Formula & Space group & Method & Result \\
\hline
Ca$_{2}$NF & I4$_{1}$/amd, no. 141 & r2SCAN meta-GGA & minimum Ca–N interatomic distance 2.36 angstrom; minimum Ca–F interatomic distance 2.45 angstrom \\
Ti-Pd-Au compound Ti$_{2}$Pd$_{3}$Au$_{2}$ & C2/m, no. 12 & r2SCAN meta-GGA & minimum Ti–Pd interatomic distance 2.68 angstrom; minimum Ti–Au interatomic distance 2.70 angstrom \\
PdLiIO$_{6}$ & P$\bar{3}$1c, no. 163 & r2SCAN meta-GGA & minimum I–O interatomic distance 1.90 angstrom; minimum Pd–O interatomic distance 1.99 angstrom; minimum Li–O interatomic distance 2.23 angstrom \\
Ti-Pd-Au compound Ti$_{6}$Pd$_{5}$Au & Immm, no. 71 & r2SCAN meta-GGA & minimum Ti–Pd interatomic distance 2.77 angstrom; minimum Ti–Au interatomic distance 2.82 angstrom \\
RbSbSe$_{2}$ & P$\bar{1}$, no. 2 & r2SCAN+rVV10 & minimum Sb–Se interatomic distance 2.54 angstrom; minimum Rb–Se interatomic distance 3.36 angstrom \\
ZrHfAs$_{2}$Te$_{2}$ & Imm2, no. 44 & r2SCAN meta-GGA & smallest arsenic–arsenic separation d$_{min}$ 2.48 angstrom; minimum Hf–As interatomic distance 2.79 angstrom; minimum Zr–As interatomic distance 2.81 angstrom; minimum Hf–Te interatomic distance 2.94 angstrom; minimum Zr–Te interatomic distance 2.97 angstrom \\
Rh-Pd-In compound Rh$_{2}$PdIn$_{3}$ & P4/mmm, no. 123 & r2SCAN meta-GGA & minimum Rh–In interatomic distance 2.78 angstrom; minimum Pd–In interatomic distance 2.83 angstrom \\
silver magnesium fluoride Ag$_{3}$MgF$_{7}$ & C2/m, no. 12 & r2SCAN meta-GGA & minimum Mg–F interatomic distance 1.98 angstrom; minimum Ag–F interatomic distance 2.08 angstrom \\
Ga$_{2}$ZnTeSe$_{3}$ & P1, no. 1 & r2SCAN+rVV10 & minimum Ga–Se interatomic distance 2.42 angstrom; minimum Zn–Se interatomic distance 2.46 angstrom; minimum Ga–Te interatomic distance 2.60 angstrom \\
Cr3O8 & Pnnm & r2SCAN+U & minimum Cr–O interatomic distance 1.55 angstrom \\
Nd$_{2}$OSeF$_{2}$ & P6$_{3}$/m, no. 176 & r2SCAN meta-GGA & minimum Nd–O interatomic distance 2.35 angstrom; minimum Nd–F interatomic distance 2.44 angstrom; minimum Nd–Se interatomic distance 3.12 angstrom \\
Mg-V-Rh compound Mg$_{4}$VRh$_{5}$ & P4/mmm, no. 123 & r2SCAN meta-GGA & minimum V–Rh interatomic distance 2.58 angstrom; minimum Mg–Rh interatomic distance 2.63 angstrom \\
sodium protactinium plutonium telluride Na$_{3}$PaPu$_{2}$Te$_{6}$ & C2/m, no. 12 & r2SCAN+rVV10 & minimum Pa–Te interatomic distance 3.11 angstrom; minimum Pu–Te interatomic distance 3.17 angstrom; minimum Na–Te interatomic distance 3.21 angstrom \\
VCoGe & F-43m & r2SCAN meta-GGA & minimum Co–Ge interatomic distance 2.37 angstrom; minimum V–Co interatomic distance 2.37 angstrom \\
barium cobalt nickel phosphide BaCoNiP$_{2}$ & I$\bar{4}$m2, no. 119 & r2SCAN meta-GGA & minimum Co–P interatomic distance 2.23 angstrom; minimum Ni–P interatomic distance 2.23 angstrom; minimum Ba–P interatomic distance 3.33 angstrom \\
Li-Ir-Sn compound LiIrSn$_{4}$ & I4/mcm, no. 140 & r2SCAN meta-GGA & minimum Ir–Sn interatomic distance 2.82 angstrom; minimum Li–Ir interatomic distance 2.85 angstrom \\
NbRuRhGa & I-4m2 & r2SCAN meta-GGA & minimum Nb–Rh interatomic distance 2.69 angstrom; minimum Nb–Ru interatomic distance 2.69 angstrom; minimum Ru–Ga interatomic distance 2.69 angstrom \\
Ru2CrAl & P4/mmm & r2SCAN meta-GGA & minimum Ru–Al interatomic distance 2.58 angstrom; minimum Ru–Cr interatomic distance 2.58 angstrom \\
silver iron aluminum oxide Ag$_{2}$FeAlO$_{4}$ & P$\bar{3}$m1, no. 164 & r2SCAN+U & minimum Al–O interatomic distance 1.95 angstrom; minimum Fe–O interatomic distance 2.01 angstrom; minimum Ag–O interatomic distance 2.09 angstrom \\
mercury zinc sulfide HgZnS$_{2}$ & R3m, no. 160 & r2SCAN meta-GGA & minimum Zn–S interatomic distance 2.31 angstrom; minimum Hg–S interatomic distance 2.52 angstrom \\
TaNb6Pd & Pm-3 & r2SCAN meta-GGA & smallest niobium–niobium separation d$_{min}$ 2.61 angstrom; minimum Nb–Pd interatomic distance 2.92 angstrom; minimum Ta–Nb interatomic distance 2.92 angstrom \\
Mg-Pd compound MgPd$_{5}$ & Cmmm, no. 65 & r2SCAN meta-GGA & minimum Mg–Pd interatomic distance 2.76 angstrom; smallest palladium–palladium separation d$_{min}$ 2.76 angstrom \\
manganese phosphide MnP$_{4}$ & C2/c, no. 15 & r2SCAN meta-GGA & smallest phosphorus–phosphorus separation d$_{min}$ 2.19 angstrom; minimum Mn–P interatomic distance 2.23 angstrom \\
Nb5Cr4Fe & P4/mmm & r2SCAN meta-GGA & minimum Nb–Cr interatomic distance 2.67 angstrom; minimum Nb–Fe interatomic distance 2.67 angstrom \\